Calculated properties

| formula | space group | theory | calculated least direct gap [eV] | calculated band gap with spin-orbit coupling [eV] |
|---|---|---|---|---|
| MoO₆SeSr | P1̄, triclinic | DFT-HSE06 | 3.68 | 3.60 |